First-principles data

[optB88-vdW on rev-vdW-DF2 geometries] Cu(100) (clean surface), ordered monolayer of the thiol C18H38S (R-SH → RS* + ½ H2, R = octadecyl), 3.94 molecules per nm², 1 per cell (remark: not checked against measurements; noisy by about 0.05 eV): work function of the uncoated surface = 4.82 eV
[optB88-vdW on rev-vdW-DF2 geometries] bare Mo(110), ordered monolayer of the amine C18H39N (R-NH2 → RNH2*, R = octadecyl), 4.77 molecules per nm², 1 per cell (remark: not checked against measurements; noisy by about 0.05 eV): work function of the uncoated surface = 4.85 eV
[optB88-vdW on rev-vdW-DF2 geometries] bare W(110), ordered monolayer of the sulfonic acid C10H5F17O3S (R-SO3H → RSO3* + ½ H2, R = 1H,1H,2H,2H-perfluorodecyl), 3.54 molecules per nm², 1 per cell (remark: not checked against measurements; noisy by about 0.05 eV): work function of the uncoated surface = 5.06 eV